compound  space group  case  method  remark  result
CsTmZnSe3  Cmcm  Cs vacancy  DD-RSH-CAM  further charges may be stable; 4f levels left out  transition level above valence band (0/-1) 0.20 eV; transition level below conduction band (0/-1) 3.46 eV
S₃SiTl₂  P1̄, no. 2  native Si interstitial (Siᵢ)  r2SCAN+rVV10 with HSE06 band edges  further charges may be stable  transition level above valence band (+4/+3) 0.36 eV; transition level below conduction band (+4/+3) 2.28 eV; transition level above valence band (+3/+2) 0.58 eV; transition level below conduction band (+3/+2) 2.06 eV; transition level above valence band (+2/+1) 1.14 eV; transition level below conduction band (+2/+1) 1.50 eV
epsilon-GaSe  -  N substitutional on Se (NSe), 2i site at (2/3, 1/3, 0.15)  r2SCAN+rVV10 with HSE06 band edges  -  transition level above valence band (0/-1) 0.18 eV; transition level below conduction band (0/-1) 1.66 eV
calcium ferrite-type Al₂MgO₄  -  Al-on-Mg antisite (AlMg)  HSE06  -  transition level above valence band (+1/0) 5.73 eV; transition level below conduction band (+1/0) 1.40 eV; transition level above valence band (0/-1) 6.04 eV; transition level below conduction band (0/-1) 1.09 eV
AsIn₃Se₃  Cm, no. 8  Sb substitutional on Se (SbSe), Wyckoff site 2a, x = 0.68, y = 0, z = 0.53  HSE06  further charges may be stable  transition level above valence band (0/-1) 0.38 eV; transition level below conduction band (0/-1) 0.52 eV
rutile SnO2  P42/mnm  Zn on Sn's site next to Zn on Sn's site  r2SCAN  the host may rearrange around Zn_Sn–Zn_Sn(-1); the host may rearrange around Zn_Sn–Zn_Sn(-2)  transition level above valence band (-1/-2) 0.82 eV
antimonselite (Sb₂Se₃)  -  Br substitutional on Se (BrSe), Wyckoff position 4c at (0.21, 0.25, 0.31)  r2SCAN+rVV10 with HSE06 band edges  -  transition level above valence band (+1/-1) 1.16 eV; transition level below conduction band (+1/-1) 0.25 eV
Al₂GaN₃  Cc, no. 9  N monovacancy (VN), Wyckoff site 4a, x = 0.37, y = 0.41, z = 0.12  DD-RSH-CAM  -  transition level above valence band (0/-1) 4.64 eV; transition level below conduction band (0/-1) 0.70 eV
SrCuInS3  P21/m  La on Sr's site  DD-RSH-CAM  further charges may be stable  transition level above valence band (+1/-1) 2.14 eV; transition level below conduction band (+1/-1) 0.18 eV
BaLa₂O₅Pt  P4/mbm, no. 127  La-on-Ba antisite (LaBa)  DD-RSH-CAM  -  transition level above valence band (+1/-1) 3.78 eV; transition level below conduction band (+1/-1) 0.81 eV
AgS₃Ta  Cmcm, no. 63  S monovacancy (VS), frac. coords [0, 0.33, 0.57], Wyckoff symbol 8f  HSE06  further charges may be stable  transition level above valence band (+2/+1) 0.28 eV; transition level below conduction band (+2/+1) 0.11 eV; transition level above valence band (+1/0) 0.36 eV; transition level below conduction band (+1/0) 0.03 eV
high-temperature GeSe₂  -  Ga substitutional on Ge (GaGe), 4e (0.33, 0.69, 0.23)  HSE06  -  transition level above valence band (+1/-1) 0.57 eV; transition level below conduction band (+1/-1) 1.95 eV
CCdN₂  R3̄m, no. 166  N-on-Cd antisite (NCd)  DD-RSH-CAM  -  transition level above valence band (+1/-1) 0.79 eV; transition level below conduction band (+1/-1) 3.78 eV
H₆LiN₃Na₂  P4₂/m, no. 84  C substitutional on N (CN), 8k position, fractional coordinates 0.2, 0.72, 0.34  r2SCAN with HSE06 band edges  -  transition level above valence band (+1/0) 1.50 eV; transition level below conduction band (+1/0) 2.49 eV; transition level above valence band (0/-1) 2.93 eV; transition level below conduction band (0/-1) 1.06 eV
AsK₂Mg₂P  P4mm, no. 99  C substitutional on P (CP)  HSE06  -  transition level above valence band (+1/0) 0.21 eV; transition level below conduction band (+1/0) 2.06 eV; transition level above valence band (0/-1) 1.20 eV; transition level below conduction band (0/-1) 1.07 eV
ILi₂O₆Sc  R3, no. 146  Mg substitutional on Sc (MgSc)  HSE06  further charges may be stable  transition level above valence band (+1/0) 0.50 eV; transition level below conduction band (+1/0) 4.16 eV; transition level above valence band (0/-1) 0.87 eV; transition level below conduction band (0/-1) 3.79 eV
Cd₂S₃Zn  Imm2, no. 44  Cd monovacancy (VCd)  r2SCAN with HSE06 band edges  further charges may be stable  transition level above valence band (-1/-2) 1.18 eV; transition level below conduction band (-1/-2) 1.18 eV
Mg₄SSe₃  Pmn2₁, no. 31  N substitutional on Se (NSe), Wyckoff position 4b at (0.25, 0.33, 0.12)  HSE06  -  transition level above valence band (0/-1) 0.92 eV; transition level below conduction band (0/-1) 2.94 eV
alpha-Al₂O₃  -  Hf-Mg pair (HfAl–MgAl)  HSE06  -  transition level above valence band (+1/0) 0.37 eV; transition level below conduction band (+1/0) 7.74 eV; transition level above valence band (0/-1) 7.22 eV; transition level below conduction band (0/-1) 0.89 eV; transition level above valence band (-1/-2) 7.71 eV; transition level below conduction band (-1/-2) 0.40 eV
AlGa₂N₃  Imm2, no. 44  N-on-Al antisite (NAl)  r2SCAN with HSE06 band edges  -  transition level above valence band (+2/+1) 0.98 eV; transition level below conduction band (+2/+1) 2.78 eV; transition level above valence band (+1/0) 2.26 eV; transition level below conduction band (+1/0) 1.51 eV; transition level above valence band (0/-1) 2.36 eV; transition level below conduction band (0/-1) 1.40 eV
bixbyite In2O3  Ia-3  W on In's site next to interstitial O  PBE0  -  transition level above valence band (+3/+1) 1.50 eV
O₄TaTb  C2/c, no. 15  F substitutional on O (FO), frac. coords [0.16, 0.29, 0.66], Wyckoff symbol 8f  r2SCAN with HSE06 band edges  4f levels left out  transition level above valence band (+1/0) 4.38 eV; transition level below conduction band (+1/0) 1.32 eV
double perovskite Ba₂MoO₆Zn  -  Nb substitutional on Mo (NbMo)  HSE06  -  transition level above valence band (+1/-1) 0.77 eV; transition level below conduction band (+1/-1) 2.85 eV
cubic diamond (C)  -  substitutional Pt (PtC)  HSE06  -  transition level above valence band (-1/-2) 5.10 eV; transition level below conduction band (-1/-2) 0.20 eV
BiSb₃Se₆  P2₁/m, no. 11  Se-on-Bi antisite (SeBi)  HSE06  further charges may be stable  transition level above valence band (+1/-1) 0.04 eV; transition level below conduction band (+1/-1) 0.78 eV
S₅SeSr₆  C2/m, no. 12  S monovacancy (VS), Wyckoff site 4g, x = 0, y = 0.33, z = 0  DD-RSH-CAM  further charges may be stable  transition level above valence band (+2/+1) 2.19 eV; transition level below conduction band (+2/+1) 1.96 eV; transition level above valence band (+1/0) 3.36 eV; transition level below conduction band (+1/0) 0.79 eV
Ag₂O₇W₂  P1̄, no. 2  native W interstitial (Wᵢ)  HSE06  further charges may be stable  transition level above valence band (+6/+5) 0.76 eV; transition level below conduction band (+6/+5) 2.10 eV; transition level above valence band (+5/+4) 1.09 eV; transition level below conduction band (+5/+4) 1.77 eV; transition level above valence band (+4/+3) 1.29 eV; transition level below conduction band (+4/+3) 1.57 eV
AlB₆O₁₈ScSr₆  R3̄, no. 148  Mg substitutional on Sc (MgSc)  r2SCAN with HSE06 band edges  further charges may be stable  transition level above valence band (0/-1) 1.54 eV; transition level below conduction band (0/-1) 5.35 eV
AlIn₃N₄  Cm, no. 8  In monovacancy (VIn), Wyckoff site 2a, x = 0.24, y = 0, z = 0.91  HSE06  further charges may be stable  transition level above valence band (+3/+2) 0.56 eV; transition level below conduction band (+3/+2) 0.85 eV; transition level above valence band (+2/+1) 0.82 eV; transition level below conduction band (+2/+1) 0.60 eV; transition level above valence band (+1/0) 1.40 eV; transition level below conduction band (+1/0) 0.01 eV
wurtzite GaN  P63mc  interstitial Ag  DD-RSH-CAM  further charges may be stable  transition level above valence band (+1/0) 3.60 eV; transition level below conduction band (+1/0) 0.03 eV
AgCuGa₂O₄  P6̄m2, no. 187  Sr substitutional on Ag (SrAg)  HSE06  -  transition level above valence band (+1/0) 1.58 eV; transition level below conduction band (+1/0) 0.06 eV
Ag₂In₂S₃Se  C2, no. 5  F substitutional on S (FS), Wyckoff position 2b at (0, 0.25, 0.5)  HSE06  -  transition level above valence band (+1/0) 1.33 eV; transition level below conduction band (+1/0) 0.02 eV